Task: estimate the DFT-PBE result for trigonal W₃MoSe₅Te₃ (P3m1, No. 156) (-1% biaxial strain in the (0001) plane).
Answer: computed minimum direct band gap 0.276 eV

Measurements on C (diamond, Fd-3m) find a smallest direct gap of 7.3 eV (Γ25'v to Γ15c).
Q: What does GW (G0W0 from LDA) give for lonsdaleite (carbon) (P6₃/mmc, No. 194)?
A: The computed minimum direct band gap is 6.698 eV.

Task: estimate the DFT-PBEsol result for orthorhombic CaPbTi₂O₆ (Imm2, No. 44).
Answer: computed minimum direct band gap 1.963 eV

Q: What does HSE06@PBE give for monoclinic ZrSn₂N₄ (Pm, No. 6)?
A: The computed minimum direct band gap is 1.759 eV.

When GaP (F-43m) is measured, the smallest direct gap is 2.8 eV.
Task: estimate the DFT-HSE06 result for 3C-gallium monophosphide.
Answer: computed minimum direct band gap 2.531 eV

Task: estimate the HSE03 result for Li4TiO4 (Cmcm) (-0.5% uniaxial strain along [001]).
Answer: computed minimum direct band gap 6.137 eV

Q: What does HSE06@PBE give for a sheet of In5GaTe6?
A: The computed minimum direct band gap is 2.337 eV.

Task: estimate the GW (G0W0 from LDA) result for monoclinic HfSSe (P2/m, No. 10) (-0.5% uniaxial strain along [001]).
Answer: computed minimum direct band gap 1.170 eV

Q: What does HSE06@PBE give for Mg2Cd3Hg3Se8 (P222)?
A: The computed minimum direct band gap is 1.237 eV.

Q: What does PBE+U give for Cu2InAlO4 (P2/m)?
A: The computed minimum direct band gap is 1.344 eV.

Task: estimate the GW (G0W0 from PBE) result for Ge3Si5 (P3m1) (-1.5% biaxial strain in the (0001) plane, other dimensions held).
Answer: computed minimum direct band gap 1.409 eV

In the lab, Sb2S3 (Pnma) shows a smallest direct gap of 1.72 eV (single crystal, optical absorption).
Q: What does r2SCAN+rVV10 give for rhombohedral diantimony trisulfide (Sb₂S₃) (R3̄m, No. 166)?
A: The computed minimum direct band gap is 0.525 eV.

As measured, unstrained BaTiO3 (P4mm) has a smallest direct gap of 3.05 eV (298 K, optical absorption).
Q: What does GLLB-SC give for rhombohedral barium metatitanate (-0.8% biaxial strain in the (0001) plane)?
A: The computed minimum direct band gap is 4.910 eV.

Task: estimate the PBE0@PBE result for cubic PbHfMoO₆ (F4̄3m, No. 216) (on the lattice of BaHfMoO6).
Answer: computed minimum direct band gap 3.700 eV

Task: estimate the PBE0@PBE result for hexagonal MoSSe (P6̄m2, No. 187) (+0.5% uniaxial strain along [0001]).
Answer: computed minimum direct band gap 2.183 eV

Q: What does HSE06@PBE give for monoclinic CdHgSTe (P2, No. 3) (+3% biaxial strain in the (100) plane)?
A: The computed minimum direct band gap is 0.880 eV.